DFT results

BaAu2P4(001)/Zn2SnO4(100) [spinel (110)] interface by r2SCAN+rVV10 -> minimum interfacial distance 1.67 Å
ZnWO4(010)/PtO2(100) interface by r2SCAN+rVV10 -> work of separation per unit area 0.752 J/m^2, minimum interfacial distance 1.96 Å, interface dipole (ID) -1.22 eV
ThO2(111)/Ba3Nb2O8(0001) interface by r2SCAN+rVV10 -> work of separation per unit area 0.663 J/m^2, minimum interfacial distance 2.33 Å, interface dipole (ID) 2.11 eV
La3MnN5 in I4/mcm by DFT (r2SCAN) -> ΔH_f -1.25 eV per atom
Ti6Sn2O in P-3m1 by DFT (r2SCAN) -> ΔH_f -0.94 eV per atom
LaMg3(111)/MgF2(101) interface, coincidence cell 2 by r2SCAN+rVV10 (remark: this method failed a lab check: work of separation) -> work of separation per unit area 0.872 J/m^2
HfTa3Ni2 in P6/mmm by DFT (r2SCAN) -> crystal density 13.19 g/cm³, atomization energy per atom 6.41 eV per atom, density of states at the Fermi level 1.009 per eV per atom
Ta2Si(101)/AlGaN2(110) [wurtzite (10-10)] interface by r2SCAN+rVV10 -> minimum interfacial distance 1.87 Å, interface dipole (ID) -0.0770 eV
AlN(11-20) grown on Cs2O(0001) by r2SCAN+rVV10 with HSE06 band edges -> valence band offset ΔE_v (positive if lower in the substrate) -3.61 eV, conduction band offset ΔE_c (positive if lower in the substrate) -0.230 eV
cubic ZnS(100)/Sr2ZnN2(001) interface by r2SCAN+rVV10 -> work of separation per unit area 1.44 J/m^2, minimum interfacial distance 1.91 Å, interface dipole (ID) 2.49 eV
Na(100)/Ge(100) interface by r2SCAN+rVV10 -> minimum interfacial distance 3.03 Å, interface dipole (ID) -1.85 eV
Ti5Si3(10-10)/Zn2SnO4(100) [spinel (110)] interface by r2SCAN+rVV10 -> minimum interfacial distance 1.89 Å, interface dipole (ID) -0.371 eV
pyrochlore potassium metatantalate by DFT (r2SCAN) -> electronic dielectric permittivity ε_el (r2SCAN meta-GGA) 4.04 [experiment: KTaO3 (Pm-3m): electronic permittivity = 4.592]
PrHS in P63/mmc by DFT (r2SCAN) (remark: 4f moments left out) -> net spin moment 0.00 μB/atom
Ta3B2(110)/Si2N2O(010) interface by r2SCAN+rVV10 -> minimum interfacial distance 2.01 Å, interface dipole (ID) 0.250 eV
Ti3AlN(100)/KMgF3(100) interface by r2SCAN+rVV10 with HSE06 band edges (remark: this method failed a lab check: a barrier's change between two metals on one substrate) -> φ_Bn 2.32 eV, φ_Bp 7.47 eV
tetragonal ZrO2(101)/Li2Se(111) interface by r2SCAN+rVV10 -> work of separation per unit area 0.677 J/m^2, minimum interfacial distance 1.86 Å, interface dipole (ID) 0.824 eV
NdNbO4(010) grown on LaNbO4(010) by r2SCAN+rVV10 with HSE06 band edges (remark: 4f levels left out) -> valence band offset ΔE_v (positive if lower in the substrate) -0.0603 eV, conduction band offset ΔE_c (positive if lower in the substrate) -0.137 eV
MoSi2(001)/tetragonal GeO2(100) interface by r2SCAN+rVV10 -> minimum interfacial distance 1.62 Å, interface dipole (ID) -1.31 eV
RuO2(100)/YTaO4(001) interface, coincidence cell 2 by r2SCAN+rVV10 with HSE06 band edges (remark: this method failed a lab check: a barrier's change between two metals on one substrate) -> φ_Bn 3.08 eV, φ_Bp 2.56 eV
MoSe2(0001) grown on LuPO4(100) by r2SCAN+rVV10 with HSE06 band edges -> valence band offset ΔE_v (positive if lower in the substrate) 3.37 eV, conduction band offset ΔE_c (positive if lower in the substrate) -3.52 eV
Fm-3m HfN(100) on F-43m ZnS(110) by r2SCAN+rVV10 -> minimum interfacial distance 2.52 Å, interface dipole (ID) -2.43 eV
Cr in Pm-3n by DFT (r2SCAN) -> G 125 GPa, tensile modulus 325 GPa [experiment: Cr (Im-3m): shear modulus = 115 GPa (polycrystal, 298 K), Young's modulus = 280 GPa (293 K)]
tetragonal BaTiO3(100) grown on BaS(100) by r2SCAN+rVV10 with HSE06 band edges -> valence band offset ΔE_v (positive if lower in the substrate) -1.37 eV, conduction band offset ΔE_c (positive if lower in the substrate) -1.15 eV
Ag(111)/TiO2(100) [P4_2/mnm] interface by r2SCAN+rVV10 -> minimum interfacial distance 2.42 Å, interface dipole (ID) -0.813 eV
Ge–AlGaAs (Al content 81.25%) heterointerface, strained to GaAs (110) by HSE06 + SOC (remark: this method failed a lab check: barrier for electrons) -> conduction band offset ΔE_c (positive if lower in the first layer) 0.118 eV
Cu3NbSe4(110)/PbZrO3(100) interface by r2SCAN+rVV10 -> work of separation per unit area 0.779 J/m^2, minimum interfacial distance 2.02 Å, interface dipole (ID) 1.25 eV
ZnGa2O4(110)/ZnRh2O4(110) interface, coincidence cell 2 by r2SCAN+rVV10 -> work of separation per unit area 4.35 J/m^2, minimum interfacial distance 1.98 Å, interface dipole (ID) -0.136 eV
Zr3W2GaC4 in P6_3/mmc by DFT (r2SCAN) -> volume per atom 13.1 Å3/atom
ML PdSe2 in contact with TiS2 by r2SCAN+rVV10 with HSE06 band edges (remark: this method failed a lab check: a barrier's change between two contacts, against spectra) -> φ_Bn 1.76 eV, φ_Bp 0.484 eV
VN(100)/MoN(10-10) interface by r2SCAN+rVV10 -> minimum interfacial distance 2.00 Å
P63/mmc NbSe2(0001) on R3m ZrCl2(0001) by r2SCAN+rVV10 -> minimum interfacial distance 3.65 Å, interface dipole (ID) 1.55 eV